Computed values

baddeleyite-type HfO₂, Nb on the Hf site neighboring a vacant Hf site (NbHf–VHf) by hybrid DFT (HSE06) (remark: Nb_Hf–v_Hf(-4) may not be converged; Nb_Hf–v_Hf can rearrange into a lower defect; shallow levels aren't counted) => lowest stable charge state q_min -4 e